Ag2 Cs1 Rb1 S6 in #5 was studied in r2SCAN50 (remark: doubtful: it includes the strain energy of another functional's geometry), where its energy of mixing from CsAgS3 and RbAgS3 in the C2/c structure equals 2.553 meV/atom.
Within r2SCAN meta-GGA, a substitutional C impurity at the N site in Be1 Ca2 N2 in #139 (substitution level 1/10) is found to have a substitution energy of 3.99 eV.
Ba4ZrTa3O12 in R-3m was studied in BEEF-vdW (remark: doubtful: it includes the strain energy of another functional's geometry), where its formation energy equals -2.98 eV per atom.
A substitutional Cr impurity at the Cu site in Cd1 Cu2 Ge1 Te4 in #121 (substitution level 1/8) was studied in DFT (PBEsol) (remark: doubtful: the moment doesn't fit the electron count, so bands are partly filled on this k-mesh), where its net spin moment of the cell equals 4.63 μB and its largest spin moment on one atom equals 3.703 μB.